Formula, Symmetry, Method, Result, observed
AuAgCd2, Fm-3m, DFT-PBE, density 11.33 g/cm³; mean distance to the nearest neighbour 2.932 Å; lattice constant a 6.772 Å; mean distance from the Cd site to its 8 nearest neighbours 2.932 Å, "a = 6.646 Å (Heusler, 24.82 Ag, 25.11 Au, 50.07 at.% Cd)"
indium, Fm-3m, DFT-PBE, density 7.003 g/cm³; mean distance to the nearest neighbour 3.377 Å; lattice constant a 4.775 Å; mean distance from the In site to its 12 nearest neighbours 3.377 Å, "In (face-centred tetragonal, I4/mmm): density = 7.3 g/cm³ (293.2 K)"